| formula | space group | system | functional | result |
|---|---|---|---|---|
| LaNi₂PN | Cmcm | - | HSE06 | average DOS within approximately ±0.2 eV of the Fermi level 0.388 states/eV per atom |
| TiPt₂S₂Se₄ | P3m1 | under biaxial strain of -1% in the (0001) plane | r2SCAN+D3(BJ) | average DOS within approximately ±0.2 eV of the Fermi level 0.181 states/eV per atom; strain energy Es 2.167 meV/atom; mean biaxial stress (tension positive) -1.694 GPa |